DFT results

aluminum (Al) [Fm$\bar{3}$m], Lomer edge dislocation, Burgers vector 1/2⟨110⟩, line along ⟨110⟩, glide plane (001), core structure: spread on (001), dipole array with cores 42 Å apart
functional: r2SCAN on PBEsol geometries
remark: not checked against measurements; the shear moduli aren't converged
core energy above that of the lowest structure in PBEsol: 0.037 eV/Å